First-principles data

| Compound | Symmetry | System | Method | Remark | Result |
|---|---|---|---|---|---|
| RuZr5 | P4/mmm | neutral Ru vacancy defect (VRu), 24-atom cell, Zr-rich | r2SCAN-L | doubtful: it includes the strain energy of another functional's geometry | formation enthalpy 0.76 eV |
| Eu2Ge3SiZn4 | Amm2 | - | DFT (r2SCAN) | - | total magnetic moment per atom 1.39 μB/atom |
| C4HfNbTa2 | Pmm2 | - | hybrid DFT (HSE06) | - | DOS within ~0.4 eV of EF 0.272 states/eV per atom |
| SbGaS2Te | Cc | (010) surface, 18.6 Å film | DFT-PBEsol | - | computed band-gap energy 0.91 eV |
| Na2CN2 (disodium cyanamide) | C2/m | (100)-oriented surface, 11.8 Å film | DFT (LDA) | - | E_vac − E_CBM 2.08 eV |
| YPtAg2 | I4/mmm | neutral Pt-on-Y antisite, 36-atom cell | r2SCAN+D3(BJ)-ATM+SOC | - | DOS within ~0.4 eV of EF 0.372 states/eV per atom |
| epsilon′-iron monohydride (11-20) | - | 3.9 Å film | HISS | doubtful: the cells may be in different spin or electronic states, so their differences needn't come from the stated change | DOS within ~0.2 eV of EF 0.059 states/eV per atom; spin polarization near the Fermi level 10.93 %; highest spin magnetic moment among all atomic sites 2.940 μB |
| AuSiSr | P3m1 | neutral Au vacancy defect (VAu), 54-atom cell, from the pure elements | optB88-vdW | doubtful: it includes the strain energy of another functional's geometry | formation enthalpy 2.25 eV |
| Co4Fe5TiVW | P1 | - | DFT-PBEsol | - | E_form -0.13 eV per atom |
| TaCuGe | Pnma | (001) surface, 14.7 Å film | DFT (r2SCAN) | - | DOS within ~0.2 eV of EF 0.377 states/eV per atom |
| Y3Sc2InN6 | Cmmm | (010) surface, 14.2 Å film | HSEsol | - | ionisation energy 3.96 eV |
| Hf2NiSi2 | C2/m | (010) surface, 7.7 Å film | DFT (r2SCAN) | - | DOS within ~0.2 eV of EF 0.636 states/eV per atom |
| BaInGa2Ge | C2 | (100) surface, 7.2 Å film | DFT (r2SCAN) | doubtful | DOS within ~0.2 eV of EF 0.295 states/eV per atom |
| NiO4Te (110) | Imma | 4.3 Å film | DFT-PBEsol | not the ground state | highest spin magnetic moment among all atomic sites 1.447 μB |
| CoLa6PtRh2 | R3 | Pd at the Rh position (PdRh) (next to 1 Co and 6 La), 1 in 8 | DFT (r2SCAN) | - | energy of substitution 0.16 eV |
| Cd6MgSe8Zn | I-4m2 | - | DFT (r2SCAN) | - | lattice constant a 8.556 Å; lattice constant c 12.10 Å |
| As3Ga5Se3 | Pmm2 | - | DFT-PBEsol | - | electron effective mass m* 0.07 m0 |
| GaSSe | P1 | neutral Se vacancy defect (VSe) (2-fold site), 36-atom cell, from the pure elements | PET-MAD-S 1.6+D3(BJ) (machine-learned potential) | - | formation enthalpy 0.91 eV |
| AlCa2Sr (110) | P4mm | 10.9 Å film | hybrid DFT (HSE06) | - | computed band-gap energy 0.00 eV |
| Al9MoNb2 | C2/m | neutral Mo on the Al site (MoAl) (site 3 of 5), 36-atom cell, from the pure elements | AM05 | doubtful: it includes the strain energy of another functional's geometry | formation enthalpy 1.82 eV |
| NiSiO3 | C2/c | neutral Ni vacancy (4-fold site), 40-atom cell | DFT-PBEsol | doubtful: the moment doesn't fit the electron count, so bands are partly filled on this k-mesh | total spin moment per cell 15.18 μB; highest spin magnetic moment among all atomic sites 1.744 μB |
| CuIrRu | - | film, in (101) orientation,, about 10 Å thick, with Rh for the outermost Cu | vdW-DF-C09 | - | work function φ 4.77 eV |
| CaO6Sr2Ta | P21/c | Y at the Ca position (YCa), 1 in 4 | vdW-DF-cx | - | DOS within ~0.4 eV of EF 0.891 states/eV per atom |
| LaCoNiP2 | I-4m2 | - | DFT (r2SCAN) | - | DOS within ~0.2 eV of EF 0.423 states/eV per atom; spin polarization near the Fermi level 9.97 %; highest spin magnetic moment among all atomic sites 1.212 μB |